When KTa3S6 (space group P-62m) is calculated with r2SCAN+rVV10, the ΔE_f is -1.4 eV atom⁻¹.